At the LAK on r2SCAN geometries level, an O atom (bonded to 2 In and 1 Zn at 1.89 to 2.10 Å) in low-density a-InGaZnO4 model with ρ = 4.75 g·cm⁻³ (quenched, defect-free, sample ID 5) (remark: such values missed their lab check; a learned potential made the glass) shows a C_Q(¹⁷O) of 4.76 MHz.